Calculated properties

short-circuited VN(111)/Ga0.67Sc0.33N(0001)/VN(111) capacitor with a wurtzite film and V-terminated electrodes, t = 8 cation layers, cation-ordered alloy (minority species in zigzag chains), VN (B1) strained to lattice-match the film, monodomain state; PBEsol with a finer k-mesh on r2SCAN+rVV10 geometries (remark: the same calculation in r2SCAN+rVV10 missed its lab check; an interface reacted; rough, as the potential in the film isn't linear; includes any change in the interface's bonding); change in electron Schottky barrier height on polarization reversal (P away from minus toward the electrode): 0.02 eV
bismuth oxyselenide (Bi2O2Se) [I4/mmm, no. 139], cleavage along the (101) plane, anti-ThCr2Si2-type structure, cut between atomic planes 1.10 Å apart, with Bi outermost on both sides; PBEsol on rescaled r2SCAN geometries (remark: not checked against measurements); relaxed W_sep (1×1 cell, total for the two surfaces): 1.063 J m-2; unrelaxed cleavage energy (total for both faces): 1.69 J m-2; σ_max of the rigid traction–separation curve (estimated at the r²SCAN peak position): 10.8 GPa
HfZrO4 [Pc], La on Hf's site next to Ti on Hf's site, polar orthorhombic phase, Hf and Zr in alternate (001) planes, charge 0, spin 1/2, about C1 symmetry, nucleus: Hf with 7 O at 2.09 to 2.19 Å, 2.13 Å from the atom with the most spin; HSE06 hybrid DFT (remark: hardly checked against measurements for such a metal; a lower, rearranged state exists; the isotropic part lacks core polarization); principal component of A(¹⁷⁷Hf) with the smallest absolute value: -16.7 MHz; hafnium-177 hyperfine interaction tensor eigenvalue with the middle absolute value: -16.9 MHz; ¹⁷⁷Hf A-tensor eigenvalue of largest magnitude: -18.4 MHz
Si2H6 on TaSi2(10-12) with Si termination and an F precoverage of 15.7 per nm², 1.53 nm² of surface per periodic cell; r2SCAN+rVV10//rev-vdW-DF2 (remark: the same calculation in rev-vdW-DF2 missed its lab check on clean surfaces; the surface itself rearranges; the layer rearranges into a lower form than its reference; it may split as it lands; the layer has a lower arrangement that the search missed; the search may have missed a lower arrangement of the layer; may include a further rebuilding of the surface); adsorption energy E_ads (negative = bound): -0.50 eV
amorphous In-Ga-Zn oxide (In:Ga:Zn = 2:3:1), O atom (bonded to 2 In and 1 Ga; 3.26 Å from the defect) at an O vacancy with one H 5.5 Å away (charge +1; as H on metal; the missing O was bonded to 1 In and 2 Ga; the metals nearest to the vacant site are Ga at 1.8 Å, Ga at 2.1 Å, In at 2.3 Å, Ga at 2.8 Å and Ga at 3.3 Å); r2SCAN meta-GGA (remark: not checked against measurements; a learned potential made the glass; without the cell's charged background, about 0.2 eV higher per unit of positive charge; with the core hole its sign may differ); initial-state contribution to the O 1s binding energy shift from the average over O atoms in the defect-free film: 0.10 eV; initial-state ΔBE(O 1s) vs. the same atom without the defect: 0.49 eV
Ba:Hf0.5Zr0.5O2 in the antipolar Pbca phase, 6.25 cation% Ba, with compensating V_O on 3.12% of O sites, εxx = εyy = -2% referred to the polar phase's (001) plane, this phase's own lowest-energy orientation, one SQS realization, Hf15Zr15Ba2O62; HSE06 on r2SCAN+rVV10 geometries (remark: not checked against measurements); top of the occupied states relative to that of the polar orthorhombic Pca2_1 film, anion-aligned: -0.19 eV; conduction band edge relative to that of the polar Pca21 film, with levels aligned at the anions: -0.11 eV
bixbyite indium oxide, substitutional Hg impurity at the In site (Hg_In), 6-fold O-coordinated In site, mean distance 2.19 Å, total magnetic moment 1 μB for q = 0 and 0 μB for q = -1; HSE06 hybrid DFT (remark: the host also self-traps holes; from an extrapolated curve; such barriers missed their lab check, and real ones can be far lower); classical barrier to hole trapping by the defect in charge state -1, from configuration-coordinate curves: 0.27 eV
niobium (Nb) [Im-3m, no. 229], Sb at a substitutional site (Sb_Nb); optB86b-vdW on r2SCAN geometries (remark: not checked against measurements); dissolution energy of Sb, referenced to bulk Sb: -0.90 eV
titanium (Ti) [P63/mmc, no. 194], close-packed ledges of alternating A and B character on the (0001) surface plane, not reconstructed, height of one monolayer; LDA on rescaled PBEsol geometries (remark: the same calculation in r2SCAN+rVV10 missed its lab check); isolated-step energy per unit length (extrapolated from terrace widths of 5.0 to 13.8 Å): 83.8 meV/Å
gas-phase oxidative addition TaHCp2 + HF → TaH2Cp2F; PW6B95-D3(BJ)//ωB97X-D3(BJ) (remark: the same calculation in ωB97M-V missed its lab check on transition metals' reaction enthalpies; strong spin-orbit coupling is left out); ΔH of reaction at 298 K: -186.2 kJ mol⁻¹
surface reaction H2(a) → 2 H(a) on ruthenium (10-15) precovered with 2.4 ethylbenzene (PhEt) molecules per square nanometre, 1.69 nm² cell, PhEt: ethylbenzene; harmonic transition-state theory on RPBE//rev-vdW-DF2 (remark: getting through the layer probably has a higher barrier; no saddle, as the path falls straight to the products); log₁₀(k_−1/s⁻¹), reverse step, per site with θ = 1 for each reacting adsorbate, T = 300 °C: 3.1; log10 of the reactive uptake coefficient at 300 °C, excluding site blocking by the layer: -0.3
a single Ru adatom on one layer of pseudomorphic Zn on Cu(100); transition-state theory on RPBE with r2SCAN+rVV10's prefactor (remark: not checked against measurements; the adatom is metastable, as it's lower once it enters or rearranges the surface; the adatom is partly embedded, or the surface buckles under it; functionals disagree on its spin; the added element's arrangement is assumed); site-to-site jump frequency per path along the easiest direction at 25 °C: 43000 s⁻¹; site-to-site jump frequency per path along the easiest direction at 100 °C: 1.7e+06 s⁻¹; site-to-site jump frequency per path along the easiest direction at 250 °C: 1.1e+08 s⁻¹; site-to-site jump frequency per path along the easiest direction at 400 °C: 1.1e+09 s⁻¹